PBE+U run on orthorhombic V2PdO4 [Imma] finished: energy of formation = -1.81 eV/atom
PET-OMat-S (machine-learned potential) run on rhombohedral NbCrCN [R3m] finished: energy of formation = -0.45 eV/atom
TPSS run on orthorhombic NbTaO4 [Cmmm] (remark: doubtful: it includes the strain energy of another functional's geometry) finished: energy of formation = -2.57 eV/atom
SevenNet-l3i5 (machine-learned potential) run on rhombohedral Ga3In2N5 [R3m] finished: energy of formation = -0.21 eV/atom
r2SCAN meta-GGA run on ZrS2 [Pa-3] finished: energy of formation = -1.56 eV/atom; vs experiment: ZrS2 (hexagonal, P-3m1): formation enthalpy = -577.4 kJ/mol, or -1.995 eV/atom (298 K)
DFT-LDA run on monoclinic Pt2CoRuSi8 [P2/m] finished: energy of formation = -0.52 eV/atom
GGA-PBE run on inverse perovskite InSc3C finished: energy of formation = -0.70 eV/atom
MACE-MPA-0 (machine-learned potential) run on orthorhombic Ga3PAsBi [Imm2] finished: energy of formation = -0.21 eV/atom
r2SCAN+D3(BJ) run on hexagonal Ga3PAs2 [P63mc] (remark: doubtful: it includes the strain energy of another functional's geometry) finished: energy of formation = -0.45 eV/atom
GGA-PBE run on cubic In14CoMn6Hf9 [Fm-3m] finished: energy of formation = -0.08 eV/atom
LAK run on tetragonal HfAl2SnO6 [P4/mmm] (remark: doubtful: it includes the strain energy of another functional's geometry) finished: energy of formation = -2.69 eV/atom
GGA-PBE run on α′-V2NaO5 (remark: doubtful: it includes the strain energy of another functional's geometry) finished: energy of formation = -2.34 eV/atom
PET-MAD-S 1.6 (machine-learned potential) run on monoclinic AlGa3N2P2 [Cm] finished: energy of formation = -0.50 eV/atom
DFT-LDA run on PdFe [Pm-3m] (remark: not the ground state) finished: energy of formation = 0.16 eV/atom
revPBE run on MgY2NiCu [Cmmm] finished: energy of formation = -0.32 eV/atom
GGA-PBE run on tetragonal SnGe2S3 [I4/mmm] finished: energy of formation = -0.26 eV/atom